Q: What does kinetic Monte Carlo on r²SCAN (VASP) give for O-covered W(110) prepared by dosing 3 L of O2 at 350 K?
A: The oxygen coverage is 0.09 ML.

Q: What does HSE06 + spin-orbit coupling give for the Ga dopant occupying Si site 2 in layer 2 of an amorphous Ni0.50(Si,Ge)0.50 contact to Si0.5Ge0.5 (2 Ge and 2 Si nearest neighbors, sample 1)?
A: The segregation energy from the bulk is -0.58 eV and the shift of the electron barrier is 0.310 eV.

Q: What does r²SCAN (VASP, free layers: 2, k points: 12, layers: 4) give for oxygen on Al(111) at -4.5% strain?
A: The O adsorption energy at 1/4 ML is -4.53 eV, the O adsorption energy from 1/4 to 1/2 ML is -4.53 eV, the change in work function at 1/4 ML is -0.03 eV and the upright O vibration at 1/4 ML is 449 cm⁻¹.

Q: What does r2SCAN give for silicon contacted by amorphous Ti0.50Si0.50 (sample 5) with B in place of Si at site 2 of plane 5 (4 neighboring Si atoms)?
A: The volume added by the dopant is -10.8 Å³, the energy left once the dopant is taken out is 0.00020 eV and the volume change left once the dopant is taken out, in size is 0.0056 Å³.

Q: What does r2SCAN give for a Σ5(210) boundary in Rh with co-segregated B (interstitial position 1) and Si (open substitutional position)?
A: The segregation energy per defect is -0.89 eV and the excess volume is 1.34 Å.

Task: estimate the BEEF-vdW (VASP) result for O/Ru(0001) at +2% strain after exposure to 3 L of O2 at 400 K.
Answer: adsorption energy of the last O atoms -2.17 eV and mean O adsorption energy -2.57 eV

Task: estimate the r²SCAN (VASP, unrelaxed) result for the arsenic atom replacing germanium at site 4 (atomic plane 3, 4 Si in the first coordination shell) in sample 2 of the junction between Si0.5Ge0.5 and amorphous Ni0.50(Si,Ge)0.50.
Answer: segregation energy from the bulk -0.47 eV and shift of the electron barrier -0.692 eV

Q: What does kinetic Monte Carlo on r²SCAN (VASP) give for O-covered Ni(111) prepared by dosing 220 L of O2 at 200 K?
A: The oxygen coverage is 0.48 ML.

Q: What does r²SCAN (VASP, unrelaxed, k points: 4) give for the P-doped a-Ni0.50(Si,Ge)0.50/Si0.5Ge0.5 contact (sample 3, dopant on Ge site 2 in plane 3, with 3 Ge and 1 Si neighbors)?
A: The segregation energy from the bulk is -0.79 eV and the shift of the electron barrier is -0.397 eV.

Q: What does r²SCAN (CP2K, on a learned potential's structure) give for model B of the Si(110)–SiO2 interface with one silicon atom moving along the O–Si⁴⁺–O unit around site 28 (Si–O–Si = 152° and 157°)?
A: The migration barrier is 0.74 eV.

Q: What does r²SCAN (CP2K, on a learned potential's structure, mesh ang: 28, transmission mesh ang: 130) give for the Σ3(111) grain boundary of tungsten with solute Cl in interstice 1?
A: The specific resistance is 1.672 fΩ m².

Task: estimate the PET-MAD (a learned potential) result for the Σ = 11 (332) boundary in copper with sulfur segregated to the large-volume substitutional site.
Answer: segregation energy per defect -0.12 eV, boundary energy 0.71 J/m² and excess volume 0.772 Å

Q: What does BEEF-vdW (VASP, free layers: 2, k points: 12, layers: 4) give for oxygen on a monolayer of Rh on Os(0001) at +3% strain?
A: The O adsorption energy at 1/4 ML is -1.71 eV and the change in work function at 1/4 ML is 0.53 eV.

Task: estimate the PET-MAD (a learned potential) result for a (10-14) grain boundary in Ru with C in hole 1.
Answer: segregation energy per defect -1.26 eV, boundary energy 0.82 J/m² and excess volume 0.354 Å

Task: estimate the HSE06 (CP2K, on relaxed structures, auxiliary basis: admm-tz2p) result for the O→Si⁴⁺→O hopping path of O in a-SiO2 (structure B, site 32, θ(Si–O–Si) = 129°, 137°).
Answer: energy change in the hop 0.150 eV

Q: What does r2SCAN give for a Σ5(310) Mo GB with S_Mo at the loose site in a cell enlarged by a factor of 3?
A: The segregation energy per defect is -1.68 eV, the boundary energy is 1.26 J/m², the excess volume is 0.532 Å and the specific resistance is 0.858 fΩ m².

Q: What does HSE06 + spin-orbit coupling give for Ga in a void on the film side of the a-Ti0.50Si0.50/Si interface (wide sample 3, site 1, coordinated by 2 Ti and 6 Si)?
A: The segregation energy from the bulk is -0.4 eV and the shift of the electron barrier is 0.021 eV.

Task: estimate the the mean of r²SCAN and BEEF-vdW result for an oxygen adlayer on Zr(0001).
Answer: O adsorption energy at 1/4 ML -6.03 eV, O adsorption energy from 1/4 to 1/2 ML -5.86 eV, O adsorption energy from 1/2 to 1 ML -5.22 eV, change in work function at 1/4 ML -0.17 eV, upright O vibration at 1/4 ML 422 cm⁻¹ and energy of swapping the top two layers under oxygen 0.00 eV/atom

Task: estimate the HSE06 + spin-orbit coupling result for In for Si in plane 2 (site 4, with 2 Co and 3 Si as neighbours) at a contact of amorphous Co0.50Si0.50 on Si, sample 1.
Answer: segregation energy from the bulk -1.26 eV and shift of the electron barrier -0.120 eV

Q: What does the mean of r²SCAN and BEEF-vdW give for atomic oxygen on the Ir monolayer supported on Rh(111) at a strain of +2%?
A: The O adsorption energy at 1/4 ML is -1.73 eV and the energy of swapping the top two layers under oxygen is -0.24 eV/atom.

Q: What does r²SCAN (our DFT code, on VASP's structure) give for an amorphous Ni0.50Si0.50 contact on Si (sample 3) with P in place of the Si atom at site 1 in the film (adjacent to 1 Ni and 3 Si)?
A: The segregation energy from the bulk is -0.91 eV and the shift of the electron barrier is -0.092 eV.

Q: What does r²SCAN (VASP, relaxed, k points: 4) give for arsenic replacing silicon at site 2 (surrounded by 2 Ti and 2 Si) in atomic plane 1 of sample 10 of an amorphous Ti0.50Si0.50 contact on silicon?
A: The segregation energy from the bulk is -1.10 eV, the shift of the electron barrier is -0.035 eV and the volume added by the dopant is -2.03 Å³.

Q: What does r²SCAN (our DFT code, unrelaxed, spin orbit: False) give for an amorphous Ti0.50Si0.50 contact on Si (sample 23) with Sb at void site 1 of the film, next to 4 Ti and 5 Si atoms?
A: The segregation energy from the bulk is 0.2 eV and the shift of the electron barrier is -0.171 eV.

Q: What does r²SCAN (VASP, free layers: 3, k points: 12, layers: 6) give for O* on the Ru monolayer of Ru/Os/Pd(111) with +4% applied strain?
A: The O adsorption energy at 1/4 ML is -3.44 eV, the O adsorption energy from 1/4 to 1/2 ML is -2.55 eV and the O adsorption energy from 1/2 to 1 ML is -2.12 eV.

Q: What does PET-MAD (a learned potential, grain ang: 15, relaxed ang: 10) give for the Cu Σ11(113) grain boundary with S at interstitial site 2 and O substituted at the tight site (2-fold supercell)?
A: The segregation energy per defect is -0.26 eV, the boundary energy is -0.0400 J/m² and the excess volume is 1.24 Å.

Task: estimate the r²SCAN (VASP, on a learned potential's structure, mesh: 2, spin orbit: False) result for Se migration along the Si⁰-Si²⁺-O path at the Si(110)/SiO2 interface (model C, entry 10, Si-Si bond length 2.40 Å, Si-O-Si bond angle 135°).
Answer: migration barrier 1.71 eV

Task: estimate the HSE06 result for the As hop Si²⁺ → Si³⁺ → O in model B of the Si(001)–SiO2 interface (entry 6, Si–Si distance 2.32 Å, Si–O–Si angle 137°).
Answer: migration barrier 2.09 eV

Task: estimate the CCSD(T) at the basis limit result for SiF2 leaving H3Si-SiF3.
Answer: barrier 2.268 eV and reaction energy 1.605 eV

Q: What does BEEF-vdW (VASP) give for O2 on a monolayer of Rh on Ru(0001), with oxygen at 3/4 ML?
A: The O2 dissociation barrier is 1.35 eV, the O2 dissociative adsorption energy is -0.24 eV and the work function before O2 arrives is 6.65 eV.

Q: What does the mean of r²SCAN and BEEF-vdW give for oxygen on a monolayer of Pd on Rh on Pd(111) at +4% strain?
A: The O adsorption energy at 1/4 ML is -1.31 eV, the upright O vibration at 1/4 ML is 384 cm⁻¹ and the energy of swapping the top two layers under oxygen is -0.23 eV/atom.

Task: estimate the CCSD(T) at the basis limit result for the SiF2 + H3Si–GeH3 insertion reaction.
Answer: insertion barrier 120.17 kJ/mol, reaction energy -115.66 kJ/mol and singlet-triplet gap of the attacker 313.84 kJ/mol

Task: estimate the r2SCAN result for germanium contacted by amorphous Ti0.50Ge0.50 (sample 1) with Sb in place of Ge at site 1 of plane 5 (4 neighboring Ge atoms).
Answer: volume added by the dopant 9.30 Å³, energy left once the dopant is taken out 0.00019 eV and volume change left once the dopant is taken out, in size 0.30 Å³